Computed values

crystal  space group  case  method  volume per atom [Å3/atom]
cubic xenon  Im-3m  at 1.5 GPa  r²SCAN+D3(BJ)  50
monoclinic hafnium triselenide  P2$_{1}$/m  -0.75% uniaxial strain along [010]  HSE06+D3  24